Ca7PbZr8(BO3)16 in R-3; PBE0; total magnetic moment per atom: 0.00 μB/atom
Ga2BiAs in I-42d; r2SCAN+rVV10; total magnetic moment per atom: 0.00 μB/atom
Ag3NbTe4 in P-43m; HSE; calculated electronic band gap: 1.64 eV
Th2CI3 (001) surface in C2/m; r2SCAN+D4; surface formation energy: 0.15 J m-2
BiSc3S6 in Pnma; r2SCAN+rVV10; self-trapping energy of the hole polaron: 0.12 eV; self-trapped hole (STH) level above Ev: 0.55 eV
Li3MnNb4O12 in P1; r²SCAN; volumetric mass density: 4.88 g/cm^3; formation energy with respect to competing phases: 35 meV atom⁻¹; atomisation energy per atom: 6.08 eV atom⁻¹; electronic DOS g(EF): 0.21 per eV per atom
BaSc2S4 (100) surface in Pnma; r²SCAN; valence band maximum below the vacuum level: 3.72 eV
Ba2NbN3 in C2/c; r²SCAN; rigidity modulus: 31 GPa; Young's modulus: 81 GPa
CsNb6Te8 in P-3; r2SCAN+rVV10; total magnetic moment per atom: 0.00 μB/atom
CaYAlO4 in Cmcm; r²SCAN; calculated Eg^dir: 3.89 eV
Ca2CoTaO6 in P21/m; r2SCAN+U; maximum local moment m_max: 2.98 μB; magnetization: 0.00 T; lowest energy among non-FM spin configurations, referenced to FM: -143 meV per magnetic atom
Gd8Al7MoO24 in P-1; r²SCAN; rigidity modulus: 107 GPa; Young's modulus: 274 GPa
ZrHg3 in Pm-3m; r²SCAN; enthalpy of formation: -0.12 eV atom⁻¹
CoRh2O4 in Fd-3m; r2SCAN+U; volumetric mass density: 7.04 g/cm^3; formation energy with respect to competing phases: -44 meV atom⁻¹
USe2Cl2 in C2/m; r2SCAN+rVV10; total magnetic moment per atom: 0.00 μB/atom
Zn2CoTeO6 in C2/c; r2SCAN+U; maximum local moment m_max: 2.59 μB; magnetization: 0.00 T; lowest energy among non-FM spin configurations, referenced to FM: -3 meV per magnetic atom